DFT results

Ru$_{2}$WNb$_{4}$Mg$_{4}$Na (space group P4/mmm) / r2SCAN / B$_{0}$: 72 GPa
MnLaSi (space group P4/nmm) / r2SCAN / B$_{0}$: 61 GPa
SnBa$_{3}$S$_{5}$ (space group P4/ncc) / r2SCAN+rVV10 / B$_{0}$: 37 GPa
Li$_{8}$GeO$_{6}$ (space group P6$_{3}$cm) / r2SCAN / B$_{0}$: 81 GPa
Cu$_{8}$NbZr$_{3}$Si$_{8}$ (space group P4/mmm) / r2SCAN / B$_{0}$: 158 GPa
LaPt6 (space group R-3m) / r2SCAN+rVV10 / B$_{0}$: 204 GPa
Al$_{3}$Zr$_{5}$C (space group P6$_{3}$/mcm) / r2SCAN / B$_{0}$: 109 GPa
AlAs2FeO8 (space group C2/m) / r2SCAN+U / B$_{0}$: 107 GPa